Calculations on a neutral Mg vacancy in MgScTiS4 (space group Imma) (28-atom cell, from the pure elements) with HSE06 hybrid DFT (remark: doubtful: it includes the strain energy of another functional's geometry) yield an E$_{form}$ of 3.3 eV.
With r²SCAN+rVV10, we obtain for a neutral vacancy on the yttrium sublattice in orthorhombic YTaN$_2$O (space group Pmc2$_1$) (40-atom supercell, elemental reference states) an E$_{form}$ of 10.3 eV.
With SevenNet-0 (machine-learned potential), we obtain for a neutral vacancy on the fluorine sublattice in hexagonal BaAlBO$_3$F$_2$ (space group P6$_3$/m) (48-atom supercell, elemental reference states) an E$_{form}$ of 4.7 eV.
Calculations on a neutral tellurium self-interstitial in rhombohedral Y$_8$GeP$_3$Te$_4$ (space group R-3m) (32-atom supercell, elemental reference states) with DFT (PBEsol) yield an E$_{form}$ of 2.8 eV.
With DFT (PBEsol), we obtain for a neutral vacancy on the cesium sublattice (6-fold site) in cubic Cs$_3$CoH$_6$ (space group Fm-3m) (30-atom supercell, elemental reference states) an E$_{form}$ of 1.2 eV.
Calculations on a neutral vacancy on the scandium sublattice (site 2 of 4) in monoclinic Sc$_3$ZrO (space group Cm) (30-atom supercell, elemental reference states) with HSE06 hybrid DFT (remark: doubtful: it includes the strain energy of another functional's geometry) yield an E$_{form}$ of 2.2 eV.
With DFT-LDA, we obtain for a neutral sulfur-on-platinum antisite defect in a sheet of Hf$_2$Pt$_2$S$_3$Se$_5$ (36-atom supercell, elemental reference states) (remark: doubtful: it includes the strain energy of another functional's geometry) an E$_{form}$ of 1.7 eV.
Calculations on a neutral vacancy on the indium sublattice in tetragonal NbAgIn$_2$ (space group P4/mmm) (32-atom supercell, elemental reference states) with r2SCAN meta-GGA yield an E$_{form}$ of 1.5 eV.
With SevenNet-0 (machine-learned potential), we obtain for a neutral O interstitial in K2GeF6 (space group P-3m1) (27-atom cell, from the pure elements) an E$_{form}$ of 2.6 eV.
With HSE06 hybrid DFT, we obtain for a neutral germanium self-interstitial in tetragonal SrMgIrGe$_2$ (space group I-4m2) (25-atom supercell, elemental reference states) (remark: doubtful: it includes the strain energy of another functional's geometry) an E$_{form}$ of 1.3 eV.
With DFT (PBEsol), we obtain for a neutral vacancy on the iodine sublattice in a sheet of CuI (supercell of 36 atoms, under iodine-rich conditions) an E$_{form}$ of 2.5 eV.
Calculations on a neutral vacancy on the selenium sublattice in hexagonal Mo$_2$S$_2$SeTe (space group P-6m2) (36-atom supercell, elemental reference states) with r²SCAN+rVV10 yield an E$_{form}$ of 3.2 eV.
With DFT (PBEsol), we obtain for a neutral Au vacancy in CaAuCuGe2 (space group I-4m2) (25-atom cell, from the pure elements) an E$_{form}$ of 0.8 eV.
With DFT (PBEsol), we obtain for a neutral Cs vacancy (4-fold site) in Cs3OsO4 (space group I4/mmm) (32-atom cell, from the pure elements) an E$_{form}$ of 1.2 eV.
Calculations on a neutral molybdenum-on-tungsten antisite defect (site 3 of 3) in tetragonal TaW$_6$Mo (space group P4/mmm) (32-atom supercell, elemental reference states) with BEEF-vdW (remark: doubtful: it includes the strain energy of another functional's geometry) yield an E$_{form}$ of 0.0 eV.
Calculations on a neutral cobalt-on-aluminum antisite defect (next to 6 Al and 4 Co) in tetragonal ScCo$_4$Al$_8$ (space group I4/mmm) (26-atom supercell, elemental reference states) with DFT (PBEsol) (remark: doubtful: it relaxed to a cell whose proportions differ from the given one's by over 8%) yield an E$_{form}$ of 0.5 eV.